First-principles data

YAgSeTe [Cmm2], neutral Te-on-Se antisite, 32-atom cell by DFT-r2SCAN -> average nearest-neighbor outward relaxation at the defect site 0.110 Å, largest atomic shift in the host crystal 0.185 Å